First-principles data

CH3CH2I(ads) → CH3CHI(ads) + H(ads) on Ru(0001) at a PhEt precoverage of 1.3 nm⁻², 1.59 nm² cell, PhEt: ethylbenzene by harmonic transition-state theory on RPBE//rev-vdW-DF2 (remark: further bonds break past the saddle) => log10 of the forward rate coefficient in s⁻¹ at 200 °C -1.8, log10 of the forward rate coefficient in s⁻¹ at 300 °C 0.8, log10 of the forward rate coefficient in s⁻¹ at 400 °C 2.6
N(CH3)2* → CH3NCH2* + H* on Al/Cu-terminated η2-CuAl(001) (axes b < c < a) by harmonic transition-state theory on r²SCAN+rVV10//rev-vdW-DF2 (remark: the same calculation in rev-vdW-DF2 missed its lab check on barriers; the barrier may be too low, as DFT didn't follow the whole path) => log10 of the forward rate coefficient in s⁻¹ at 200 °C 5.6, log10 of the forward rate coefficient in s⁻¹ at 300 °C 6.9, log10 of the forward rate coefficient in s⁻¹ at 400 °C 7.9, log₁₀(k_−1/s⁻¹), reverse step, per site with θ = 1 for each reacting adsorbate, T = 300 °C 8.2
the reaction Ti(CH3CH(CH2)CH3)CpCl2* → Ti(CH3C(CH2)CH3)CpCl2* + H* on Al-terminated Al3Ti(110) by harmonic transition-state theory on RPBE//rev-vdW-DF2 (remark: an adsorbate's ring lies on the surface, and has nearly left its metal; the barrier may be too low, as DFT didn't follow the whole path) => log10 of the forward rate coefficient in s⁻¹ at 200 °C 6.4, log10 of the forward rate coefficient in s⁻¹ at 300 °C 7.5, log10 of the forward rate coefficient in s⁻¹ at 400 °C 8.3
Ir(acac)(CO)2* → Ir(CO)2* + acac* step on iridium (111) precovered with 7.4 O per nm², 1.61 nm² cell, acac: acetylacetonate by harmonic transition-state theory on RPBE//rev-vdW-DF2 (remark: the barrier may be far too high, as the path may not begin at the reactant's lowest pose; DFT didn't follow the whole path; may be too fast, as any rise to the separated fragments isn't counted; the reactant is unbound in this method, so this means little) => log10 of the forward rate coefficient in s⁻¹ at 200 °C -6.8, log10 of the forward rate coefficient in s⁻¹ at 300 °C -3.3, log10 of the forward rate coefficient in s⁻¹ at 400 °C -0.8
reaction Rh(MeCp)(chd)* → Rh(cyclo[CH2CHCHCHCHCH])(MeCp)* + H* on Rh(211) precovered with 7.9 O per nm², 1.78 nm² cell, chd: 1,3-cyclohexadiene by harmonic transition-state theory on RPBE//rev-vdW-DF2 (remark: the layer rearranges into a higher form than its reference, and a lower one may exist; an adsorbate's ring lies on the surface, and has nearly left its metal; the surface itself rearranges; may be too fast, as any rise to the separated fragments isn't counted; the reactant is unbound in this method, so this means little) => log10 of the forward rate coefficient in s⁻¹ at 200 °C -7.2, log10 of the forward rate coefficient in s⁻¹ at 300 °C -4.0, log10 of the forward rate coefficient in s⁻¹ at 400 °C -1.7
surface reaction SiH3Cl* → SiH3* + Cl* on NiSi (111), Ni/Si-terminated, carrying 1.9 Cp per nm² beforehand, in-plane cell area 1.54 nm² by harmonic transition-state theory on rev-vdW-DF2 (remark: this method missed its lab check on clean surfaces' barriers; an adsorbed state may be short-lived) => log10 of the forward rate coefficient in s⁻¹ at 200 °C 10.4, log10 of the forward rate coefficient in s⁻¹ at 300 °C 10.7, log10 of the forward rate coefficient in s⁻¹ at 400 °C 10.9
reaction Al(CH3CH(CH2)CH3)3* → Al(CH3CH(CH2)CH3)2* + CH3CH(CH2)CH3* on Al-terminated RuAl(100) precovered with 1.9 acac per nm², 1.61 nm² cell, acac: acetylacetonate by harmonic transition-state theory on rev-vdW-DF2 (remark: this method missed its lab check on clean surfaces' barriers; the barrier may be too high, as the path starts above the reactants' lowest state; only an estimate, as no saddle converged; may be too fast, as any rise to the separated fragments isn't counted) => log10 of the forward rate coefficient in s⁻¹ at 200 °C 1.3, log10 of the forward rate coefficient in s⁻¹ at 300 °C 3.2, log10 of the forward rate coefficient in s⁻¹ at 400 °C 4.6
the reaction SiCH3* → CH3* + Si* on Ni-terminated δ-Ni2Si(100) (axes b < a < c) precovered with 2.9 PF3 per nm², 1.05 nm² cell by harmonic transition-state theory on optB88-vdW//rev-vdW-DF2 (remark: the same calculation in rev-vdW-DF2 missed its lab check on clean surfaces' barriers) => log10 of the forward rate coefficient in s⁻¹ at 200 °C 0.9, log10 of the forward rate coefficient in s⁻¹ at 300 °C 3.1, log10 of the forward rate coefficient in s⁻¹ at 400 °C 4.6, log₁₀(k_−1/s⁻¹), reverse step, per site with θ = 1 for each reacting adsorbate, T = 300 °C 6.8
Langmuir–Hinshelwood step NH3* + I* → NH2* + HI* on the (321) surface of Mo precovered with 6.3 I per nm², in-plane cell area 1.11 nm² by harmonic transition-state theory on r²SCAN+rVV10//rev-vdW-DF2 (remark: the same calculation in rev-vdW-DF2 missed its lab check on clean surfaces' barriers) => log10 of the forward rate constant in s⁻¹ at 200 °C, per site at unit coverages -7.7, log10 of the forward rate constant in s⁻¹ at 300 °C, per site at unit coverages -4.2, log10 of the forward rate constant in s⁻¹ at 400 °C, per site at unit coverages -1.8
decomposition of adsorbed Hf(CH2)(CH3) to adsorbed Hf(CH3) and adsorbed CH2 on Hf/N-terminated HfN(100) by harmonic transition-state theory on RPBE//rev-vdW-DF2 => log10 of the forward rate coefficient in s⁻¹ at 200 °C -5.4, log10 of the forward rate coefficient in s⁻¹ at 300 °C -2.3, log10 of the forward rate coefficient in s⁻¹ at 400 °C -0.2, log₁₀(k_−1/s⁻¹), reverse step, per site with θ = 1 for each reacting adsorbate, T = 300 °C 11.7
step NH3* + O* → NH2* + OH* on Ni2Al3(10-11) with Al termination by harmonic transition-state theory on optB88-vdW//rev-vdW-DF2 (remark: the same calculation in rev-vdW-DF2 missed its lab check on barriers) => log10 of the forward rate constant in s⁻¹ at 200 °C, per site at unit coverages 8.9, log10 of the forward rate constant in s⁻¹ at 300 °C, per site at unit coverages 9.4, log10 of the forward rate constant in s⁻¹ at 400 °C, per site at unit coverages 9.8, log₁₀(k_−1/s⁻¹), reverse step, per site with θ = 1 for each reacting adsorbate, T = 300 °C 8.6
loss of the cyclic CCHCHCHCH ligand from adsorbed Co(cyclo-CCHCHCHCH) to the Co(0001) surface, leaving Co* by harmonic transition-state theory on r²SCAN+rVV10//rev-vdW-DF2 (remark: the same calculation in rev-vdW-DF2 missed its lab check on barriers; an adsorbate's ring lies on the surface, and has nearly left its metal; the saddle has no imaginary mode on a rigid slab; its magnetic state may differ from rev-vdW-DF2's) => log10 of the forward rate coefficient in s⁻¹ at 200 °C 5.5, log10 of the forward rate coefficient in s⁻¹ at 300 °C 6.8, log10 of the forward rate coefficient in s⁻¹ at 400 °C 7.7
reaction Al(Me-amd)(CH3)* → Al(Me-amd)* + CH3* on Al-terminated NiAl(100), Me-amd: N,N'-dimethylacetamidinate by harmonic transition-state theory on r²SCAN+rVV10//rev-vdW-DF2 (remark: the same calculation in rev-vdW-DF2 missed its lab check on barriers; the barrier may be too low, as DFT didn't follow the whole path) => log10 of the forward rate coefficient in s⁻¹ at 200 °C 1.2, log10 of the forward rate coefficient in s⁻¹ at 300 °C 3.1, log10 of the forward rate coefficient in s⁻¹ at 400 °C 4.5, log₁₀(k_−1/s⁻¹), reverse step, per site with θ = 1 for each reacting adsorbate, T = 300 °C 2.8
WOF4(a) → WF4(a) + O(a) on Si-terminated t-WSi2(112) predosed to a coverage of 6.4 Cl atoms/nm², in-plane cell area 1.24 nm² by harmonic transition-state theory on RPBE//rev-vdW-DF2 (remark: the surface itself rearranges; the layer has a lower arrangement that the search missed; the saddle has no imaginary mode on a rigid slab; may include a further rebuilding of the surface; may be too fast, as any rise to the separated fragments isn't counted; the reactant is unbound in this method, so this means little) => log10 of the forward rate coefficient in s⁻¹ at 200 °C -19.9, log10 of the forward rate coefficient in s⁻¹ at 300 °C -14.5, log10 of the forward rate coefficient in s⁻¹ at 400 °C -10.6
elementary step CH3N(CH)CH3* → N(CH3)2* + CH* on the Al-terminated D0₂₃-ZrAl3(110) slab by harmonic transition-state theory on rev-vdW-DF2 (remark: this method missed its lab check on barriers) => log10 of the forward rate coefficient in s⁻¹ at 200 °C 6.4, log10 of the forward rate coefficient in s⁻¹ at 300 °C 7.7, log10 of the forward rate coefficient in s⁻¹ at 400 °C 8.6, log₁₀(k_−1/s⁻¹), reverse step, per site with θ = 1 for each reacting adsorbate, T = 300 °C -5.3
the reaction Sc(Me-amd)Cp2* → Sc(CH3NC(CH3)NCH2)Cp2* + H* on Sc/Si-terminated ScSi(010) (axes c < a < b), Me-amd: N,N'-dimethylacetamidinate by harmonic transition-state theory on r²SCAN+rVV10//rev-vdW-DF2 (remark: the same calculation in rev-vdW-DF2 missed its lab check on barriers; an adsorbate's ring lies on the surface, and has nearly left its metal; further bonds break past the saddle) => log10 of the forward rate coefficient in s⁻¹ at 200 °C 2.7, log10 of the forward rate coefficient in s⁻¹ at 300 °C 4.6, log10 of the forward rate coefficient in s⁻¹ at 400 °C 5.9, log₁₀(k_−1/s⁻¹), reverse step, per site with θ = 1 for each reacting adsorbate, T = 300 °C 2.7
chlorine loss from adsorbed SiClI3 (SiClI3* → SiI3* + Cl*) on the Mo/Si-terminated (110) slab of tetragonal MoSi2 by harmonic transition-state theory on rev-vdW-DF2 (remark: this method missed its lab check on barriers) => log10 of the forward rate coefficient in s⁻¹ at 200 °C 7.0, log10 of the forward rate coefficient in s⁻¹ at 300 °C 7.9, log10 of the forward rate coefficient in s⁻¹ at 400 °C 8.6, log₁₀(k_−1/s⁻¹), reverse step, per site with θ = 1 for each reacting adsorbate, T = 300 °C 2.9, log₁₀ of the surface reaction probability per collision from the gas phase at 300 °C 0.0
surface reaction MoO2Br2_ad → MoO2Br_ad + Br_ad on Si-terminated Mo3Si(110) in the presence of 17.7 coadsorbed Mo per nm², in-plane cell area 1.35 nm² by harmonic transition-state theory on optB88-vdW//rev-vdW-DF2 (remark: the same calculation in rev-vdW-DF2 missed its lab check on clean surfaces' barriers; it may split as it lands; may be too fast, as any rise to the separated fragments isn't counted) => log10 of the forward rate coefficient in s⁻¹ at 200 °C 12.0, log10 of the forward rate coefficient in s⁻¹ at 300 °C 12.1, log10 of the forward rate coefficient in s⁻¹ at 400 °C 12.1
reaction SiHCl3* → SiCl3* + H* on Si-terminated CoSi2(111) precovered with 2.7 Me-amd per nm², 1.49 nm² cell, Me-amd: N,N'-dimethylacetamidinate by harmonic transition-state theory on rev-vdW-DF2 (remark: this method missed its lab check on clean surfaces' barriers; the layer has a lower arrangement that the search missed; the barrier may be too low, as DFT didn't follow the whole path; may be too fast, as any rise to the separated fragments isn't counted) => log10 of the forward rate coefficient in s⁻¹ at 200 °C 9.6, log10 of the forward rate coefficient in s⁻¹ at 300 °C 10.2, log10 of the forward rate coefficient in s⁻¹ at 400 °C 10.6, log10 of the reactive sticking probability at 300 °C, assuming no blocking by the layer -2.7
reaction Cu(Me-amd)* → Cu* + Me-amd* on Al-terminated θ-CuAl2(001) precovered with 16.4 H per nm², 1.46 nm² cell, Me-amd: N,N'-dimethylacetamidinate by harmonic transition-state theory on RPBE//rev-vdW-DF2 (remark: the surface itself rearranges; the layer rearranges into a higher form than its reference, and a lower one may exist; an adsorbed state may be short-lived; it may split as it lands; the saddle has no imaginary mode on a rigid slab; the search may have missed a lower arrangement of the layer; may include a further rebuilding of the surface; may be too fast, as any rise to the separated fragments isn't counted) => log10 of the forward rate coefficient in s⁻¹ at 200 °C 10.8, log10 of the forward rate coefficient in s⁻¹ at 300 °C 11.2, log10 of the forward rate coefficient in s⁻¹ at 400 °C 11.5
the reaction (MeCp)* → cyclo[C(CH2)CHCHCHCH]* + H* on Si-terminated ZrSi2(021) (axes c < a < b) by harmonic transition-state theory on r²SCAN+rVV10//rev-vdW-DF2 (remark: the same calculation in rev-vdW-DF2 missed its lab check on barriers) => log10 of the forward rate coefficient in s⁻¹ at 200 °C 1.9, log10 of the forward rate coefficient in s⁻¹ at 300 °C 3.7, log10 of the forward rate coefficient in s⁻¹ at 400 °C 5.0, log₁₀(k_−1/s⁻¹), reverse step, per site with θ = 1 for each reacting adsorbate, T = 300 °C -1.7
SiH(CH3)2* fragmentation step giving SiHCH3* + CH3* on an Pt(111) slab by harmonic transition-state theory on RPBE//rev-vdW-DF2 (remark: an earlier saddle may be higher; a reactant or product has no intact minimum; further bonds break past the saddle) => log10 of the forward rate coefficient in s⁻¹ at 200 °C 8.7, log10 of the forward rate coefficient in s⁻¹ at 300 °C 9.2, log10 of the forward rate coefficient in s⁻¹ at 400 °C 9.6
SiH3CH3* scission to SiH2CH3* + H* on Si-terminated PtSi (011) (axis convention b < a < c) precovered by 15.8 Si nm⁻², in-plane cell area 1.58 nm² by harmonic transition-state theory on RPBE//rev-vdW-DF2 (remark: the surface itself rearranges; the search may have missed a lower arrangement of the layer; the reactant is unbound in this method, so this means little) => log10 of the forward rate coefficient in s⁻¹ at 200 °C 3.2, log10 of the forward rate coefficient in s⁻¹ at 300 °C 4.7, log10 of the forward rate coefficient in s⁻¹ at 400 °C 5.8